Computed values

Formula	Space group	System	Theory	Result
tetragonal KAg9Al2	I41/amd	(0 0 1) surface plane	DFT (r2SCAN)	γ_surf 0.80 J/m2
orthorhombic Na2ZnGe	Cmcm	-	the RPA on formation and cohesion (on r2SCAN's orbitals)	RPA cohesive energy 1.94 eV per atom; formation energy from exact exchange plus RPA correlation (EXX+RPA) -0.193 eV per atom